Simulation summary

formula; system; method; remark; N 1s XPS shift due to final-state effects, measured from the substrate's own peak [eV]
NH2/NH3-terminated AlN(0001) (3:1, one adsorbate on each top Al atom); "surface N atom (bonded to 2 H and Al, and to Al of the adsorbate; accepting an H bond from N, donating 2 H bonds to N; 0.1 Å above the adsorbate-free surface's top heavy atom) beside intact adsorbed AlMe2Cl, areal coverage of 1.00 per square nanometer"; r2SCAN ΔSCF on r2SCAN+rVV10 geometries; "its lab check passed, but had no case like this; the slab has an unscreened polarization field"; 0.66